DFT results

hybrid DFT (HSE06) predicts that AlAg2La8 (space group C2/m) has an electronic DOS in a window of about ±0.4 eV centered on the Fermi energy of 0.811 states/eV per atom.